Simulation summary

At the r2SCAN level, Mg2Be2ON2 [R-3m] shows a bulk modulus of 188 GPa.
At the r2SCAN level, AcTaO₄ [C2/c] shows a bulk modulus of 103 GPa.
At the r2SCAN level, Fe3NS2 [P1] shows a bulk modulus of 84 GPa.
At the r2SCAN level, CuFeVO₅ [C2/c] shows a bulk modulus of 112 GPa.
At the r2SCAN level, Mg₂Fe₆Ni₆As₇ [P6̄] shows a bulk modulus of 117 GPa.
According to r²SCAN+rVV10, CaGaAlSe₄ [P4/nbm] has a bulk modulus of 40 GPa.
At the PBEsol level, Mn₈AsSe₇ [P6̄m2] shows a bulk modulus of 50 GPa.
According to r²SCAN+rVV10, Li₃CaCuTe₃ [I4̄m2] has a bulk modulus of 39 GPa.
At the r²SCAN+U level, CuOs₂O₆ [Immm] shows a bulk modulus of 219 GPa.
According to r2SCAN, B₄₄C₃ [P1] has a bulk modulus of 223 GPa.
At the r2SCAN level, Li2BaFeAlAs2P [Pmmn] shows a bulk modulus of 55 GPa.
At the r2SCAN level, ZrTi₂Nb₂N₅ [R3̄m] shows a bulk modulus of 299 GPa.
According to r2SCAN, V₂RuGe₆ [C222] has a bulk modulus of 155 GPa.
According to r2SCAN, Ta₂Fe₃Ga [R3̄m] has a bulk modulus of 188 GPa.
At the r2SCAN level, TiV3Pd8 [Pmmm] shows a bulk modulus of 178 GPa.
According to r2SCAN, Ca₃(O₃)(SeO₃)₃ [P1] has a bulk modulus of 30 GPa.
According to r2SCAN, Y₂GeAs₃ [P3̄m1] has a bulk modulus of 72 GPa.
At the r2SCAN level, RuRe2O6 [P321] shows a bulk modulus of 282 GPa.
According to r2SCAN, HfFeAlH [C2/m] has a bulk modulus of 133 GPa.
At the r2SCAN level, MgW2MoN6 [R3m] shows a bulk modulus of 319 GPa.
According to PBEsol, YFe₂Al₂C [P4/mmm] has a bulk modulus of 162 GPa.
At the r²SCAN+U level, FeO (iron(II) oxide) [Ama2] shows a bulk modulus of 132 GPa. Experiment gives FeO (wüstite, Fm-3m) a bulk modulus of 150 GPa (isothermal, diamond-anvil XRD).
According to r2SCAN, defect chalcopyrite zinc thiogallate has a bulk modulus of 51 GPa.
According to r2SCAN, Ni₁₃Pt₂ [P1̄] has a bulk modulus of 203 GPa.
According to PBEsol, La₄CoFeTi₂Ge₂N₆ [P4̄m2] has a bulk modulus of 122 GPa.
According to r²SCAN+rVV10, Cs₁₂GaGe₄NbS₁₈ [Cm] has a bulk modulus of 18 GPa.
According to r2SCAN, Sc₃Ni₈Zn₃Al₂ [Pm3̄m] has a bulk modulus of 147 GPa.
At the r2SCAN level, LiFe₆Ge₄ [R3̄m] shows a bulk modulus of 125 GPa.
According to r2SCAN, Hf₂ZrNi₉ [R3̄m] has a bulk modulus of 196 GPa.
At the r²SCAN+rVV10 level, 3R-LaCuO₂ shows a bulk modulus of 111 GPa. Experiment gives LaCuO2 (R-3m) a bulk modulus of 154 GPa (delafossite, powder, 298 K, 3rd-order Birch-Murnaghan fit, high-pressure XRD).
According to PBEsol, MoMnGe [Pnma] has a bulk modulus of 203 GPa.
At the r2SCAN level, Mg₂Ni₆Ga₅ [Pm3̄] shows a bulk modulus of 138 GPa.